Simulation summary

With HSE06, we obtain for V_O with 2 added F near the m-HfO2(001)/a-SiO2 interface (0.5 Å from interface 2 in m-HfO2) (remark: one site in one model; includes a wider rearrangement of the stack; not checked against measurements) a passivation reaction energy (negative if exothermic) exchanging atoms with F2 molecules (Fermi level at mid-gap of monoclinic HfO2) of -10.05 eV and a passivation reaction energy (negative if exothermic) from 2 HF, releasing H2 (Fermi level at mid-gap of monoclinic HfO2) of -4.24 eV.

With HISS, we obtain for near-interface N_O with added F in a-SiO2/a-InGaZnO4 (model 2) (1.5 angstroms inside the InGaZnO4 (amorphous) from interface 1) (remark: one site in one model; includes a wider rearrangement of the stack; an unsure charge correction; its depth differs with its charge; not checked against measurements) an E_reaction (passivation, F2 reservoir) at EF = E_midgap of amorphous InGaZnO4, negative for exothermic of -2.07 eV and an E_reaction (passivation by HF, −1/2 H2) at EF = E_midgap of a-InGaZnO4, negative for exothermic of 0.97 eV.

Calculations on an In dangling bond (backed by two P and one O) with added F near the interface of Al2O3 on In-terminated InP(001) (0.3 Å into the InP from interface 2, the lower cation-terminated (001) face of InP against Al2O3) with HISS (remark: one site in one model; the defect moves or rebonds away from this site; the site was built around H, so may be tight; a lower structure may be missing; the passivant also bonds to other atoms; not checked against measurements) yield a passivation energy referenced to molecular F2 (negative = exothermic, EF at mid-gap of InP) of -4.00 eV and a reaction energy for defect + HF → passivated defect + 1/2 H2 (negative if exothermic), Fermi level at midgap of InP of -0.96 eV.

Calculations on a V_O–2F complex near the Al2O3/In0.5Ga0.5As(110) interface (0.3 Å from Al2O3/In0.5Ga0.5As interface 1 on the upper (110) face of In0.5Ga0.5As, within the amorphous Al2O3) with HSE06 (remark: one site in one model; includes a wider rearrangement of the stack; not checked against measurements) yield a passivation energy referenced to molecular F2 (negative = exothermic, EF at mid-gap of In0.5Ga0.5As) of -7.69 eV and a passivation reaction energy (negative if exothermic) from 2 HF, releasing H2 (Fermi level at mid-gap of In0.5Ga0.5As) of -1.88 eV.

Calculations on an S vacancy with added F near the interface of amorphous Al2O3 on monolayer MoS2 (1.5 Å into the monolayer MoS2 from interface 1) with HSE06+D3(BJ) (remark: one site in one model; not checked against measurements) yield an energy of the passivation reaction with F2 molecules as the atom reservoir, Fermi level at the mid-gap of monolayer MoS2, exothermic < 0 of -3.70 eV and a passivation reaction energy (negative if exothermic) from HF, releasing 1/2 H2 (Fermi level at mid-gap of monolayer MoS2) of -0.79 eV.

Calculations on a Si dangling bond (backed by two Si and one Ge, a centre of the Pb family) with added F near the interface of SiO2 on Si0.5Ge0.5(001) strained to Si (0.9 Å into the Si0.5Ge0.5 from interface 1) with HSE06 (remark: one site in one model; the site was built around H, so may be tight; a lower structure may be missing; not checked against measurements) yield a passivation energy referenced to molecular F2 (negative = exothermic, EF at mid-gap of Si0.5Ge0.5) of -4.77 eV and a reaction energy for defect + HF → passivated defect + 1/2 H2 (negative if exothermic), Fermi level at midgap of Si0.5Ge0.5 of -1.87 eV.

Calculations on a Ga DB (N_3 back-bonds) with added F near the SiO2/GaN(1-100) interface (located in GaN, interface 1 at a distance of 0.6 Å) with HISS (remark: one site in one model; the site was built around H, so may be tight; a lower structure may be missing; not checked against measurements) yield a passivation energy referenced to molecular F2 (negative = exothermic, EF at mid-gap of GaN) of -3.34 eV and a reaction energy for defect + HF → passivated defect + 1/2 H2 (negative if exothermic), Fermi level at midgap of GaN of -0.30 eV.

With r²SCAN, we obtain for V_O+F near the SiO2/4H-SiC polar-face interfaces (0.7 Å inside the amorphous SiO2 layer from interface 2, which it forms with the C face ((000-1)) of 4H-SiC) (remark: one site in one model; its depth differs with its charge; not checked against measurements) a passivation reaction energy referenced to F2 molecules, with the Fermi level at midgap of 4H-SiC (negative = exothermic) of -4.08 eV and a passivation energy ΔE_pass with HF as precursor and 1/2 H2 as by-product (negative = exothermic), EF at midgap of 4H-SiC of -1.27 eV.

With HISS, we obtain for a Si dangling bond (backed by two Si and one O) with added F near the interface of Al-doped HfO2/SiO2 on Si(001) (0.5 Å into the Si from interface 4, the lower (001) face of Si against SiO2) (remark: one site in one model; the site was built around H, so may be tight; a lower structure may be missing; not checked against measurements) an energy of the passivation reaction with respect to free F2 molecules, for a Fermi level at the center of the Si bandgap (negative values exothermic) of -5.70 eV and a HF passivation energy E_pass with 1/2 H2 evolved (EF = Ev + Eg/2 of Si, exothermic if negative) of -2.66 eV.

With HISS, we obtain for O-deficient site (V_O) with 2 F added, close to the a-La2O3/a-HfO2 interface (0.5 angstroms inside the HfO2 (amorphous) from interface 1) (remark: one site in one model; a lower structure may be missing; includes a wider rearrangement of the stack; not checked against measurements) an E_reaction (passivation, F2 reservoir) at EF = E_midgap of amorphous La2O3, negative for exothermic of -9.29 eV and a reaction energy of defect + 2 HF → passivated defect + H2 (negative if exothermic), Fermi level at mid-gap of amorphous La2O3 of -3.21 eV.

With HSE06, we obtain for an N dangling bond (backed by three Ga) with added F near the interface of Al2O3 on GaN(0001) (1.3 Å into the GaN from interface 2, the N face, (000-1), of GaN against Al2O3) (remark: one site in one model; the site was built around H, so may be tight; a lower structure may be missing; the passivant doesn't stay bonded at the defect; the defect moves or rebonds away from this site; not checked against measurements) a passivation energy referenced to molecular F2 (negative = exothermic, EF at mid-gap of GaN) of -1.74 eV and a reaction energy for defect + HF → passivated defect + 1/2 H2 (negative if exothermic), Fermi level at midgap of GaN of 1.16 eV.

With HSE06, we obtain for an As vacancy with 2 added F near the interface of Al2O3 on Ga-terminated GaAs(001) (1.7 Å into GaAs from interface 1 (cation-terminated top (001) face of GaAs, in contact with Al2O3)) (remark: one site in one model; the defect moves or rebonds away from this site; includes a wider rearrangement of the stack; a lower state of another sort isn't counted; not checked against measurements) a passivation energy referenced to molecular F2 (negative = exothermic, EF at mid-gap of GaAs) of -8.05 eV and a passivation reaction energy (negative if exothermic) from 2 HF, releasing H2 (Fermi level at mid-gap of GaAs) of -2.24 eV.